Calculated properties

With r2SCAN meta-GGA, we obtain for a Zn atom (neighbours O at 1.94, 1.96 and 2.01 Å; H at 1.62 Å; nearest metal Zn at 2.99 Å; 1.62 Å from the defect) at interstitial H (charge -1; as H on metal; nearest metals Zn at 1.6 Å, Zn at 1.8 Å, Ga at 2.6 Å, Zn at 2.7 Å and In at 3.2 Å) in InGaZnO<sub>4</sub> (amorphous) (remark: such values missed their lab check; a learned potential made the glass; usually not the lowest form at this charge) a ⁶⁷Zn quadrupolar coupling constant C_Q of 19.4 MHz and an EFG tensor asymmetry of 0.51.